- Q³ α-cristobalite SiO2(101) surface (4.9 SiOH nm⁻²), band of the bend of OH bonded to Hf and Si (one mode per cell) at the reacting site before the step O-HfCl3* + iPrOH → O-HfCl2(OiPr)* + HCl (earlier: HfCl4 binds at O-H and loses Cl as HCl), in-plane cell area of 1.6 nm²: rev-vdW-DF2 (remark: such values missed their lab check in r2SCAN+rVV10) harmonic vibrational wavenumber ν̃ 1118 cm^-1
- wurtzite GaN [P63mc], Ge on Ga's site next to P on N's site, charge +1, Cs symmetry, local vibrational mode: the highest of 3, mainly a stretch of Ge-P, in a phonon gap: r2SCAN (remark: its lab check passed, but had no case like this) ω_harm 500 cm^-1
- a-Al2O3 with 7.2 surface OH sites per nm², band of the bend of OH bonded to Al (mixed with the Al-O stretch of O bonded to two Al and Hf; one mode per cell) at the reacting site after the step O-H* + HfCl4 → O-HfCl3* + HCl, in-plane cell area of 1.1 nm²: PBEsol (remark: such values missed their lab check in r2SCAN+rVV10; one small patch, and a learned potential made the glass; other bonds also changed, which the equation doesn't show; the product may have lower forms) harmonic vibrational wavenumber ν̃ 746 cm^-1
- aminated m-HfO2(001) (bridging NH2: 3.8 nm⁻², bridging OH: 3.8 nm⁻²), loss peak (mostly the bend of OH bonded to two Hf) in the infrared difference spectrum (after less before, reacting groups only, field normal to the surface, 20 cm-1 line width) of the step N-H* + HfCl4 → N-HfCl3* + HCl, in-plane cell area of 1.1 nm²: r2SCAN+rVV10 (remark: such values missed their lab check in r2SCAN+rVV10; the product may have lower forms) harmonic vibrational wavenumber ν̃ 1212 cm^-1
- bare (0001) surface of hexagonal La2O3, band of the rock of CH3 bonded to N (mixed with the N-C stretch of CH3 bonded to N; the highest in wavenumber of 4 such; one mode per cell) at the reacting site after the step SiMe3(NMe2) → SiMe3* + NMe2*, in-plane cell area of 1.2 nm²: rev-vdW-DF2 (remark: such values missed their lab check in r2SCAN+rVV10; the product may have lower forms) harmonic vibrational wavenumber ν̃ 1157 cm^-1
- a-InGaZnO4 with 6.9 surface OH sites per nm², band of the O-H stretch of OH bonded to Ga (one mode per cell) at the reacting site before the step O-H* + O-SiMe2(NMe2)* → (O)2SiMe2* + HNMe2 (earlier: SiMe2(NMe2)2 binds at O-H and loses NMe2 as HNMe2), in-plane cell area of 1.2 nm²: rev-vdW-DF2 (remark: such values missed their lab check in r2SCAN+rVV10; one small patch, and a learned potential made the glass) harmonic vibrational wavenumber ν̃ 3650 cm^-1
- Si(100)-(2×1), with one H on each dimer atom, band of the symmetric Al-C stretch of CH3 bonded to Al (one mode per cell) at the reacting site after the step Si-H* + AlMe3 → Si-AlMe2* + CH4, 1.2 nm² cell: r2SCAN+rVV10 (remark: the product may have lower forms) harmonic vibrational wavenumber ν̃ 582 cm^-1
- bare Ir(111) surface, band of the bend of IrH bonded to 9 Ir (2 modes per cell) at the reacting site before the step Cl* + H* → HCl (earlier: HCl dissociates at a bond to H), in-plane cell area of 1.0 nm²: r2SCAN+rVV10 (remark: such values missed their lab check in r2SCAN+rVV10) intensity-weighted ⟨ν̃_harm⟩ 446 cm^-1, harmonic vibrational frequency upon H-to-D isotopic substitution 316 cm^-1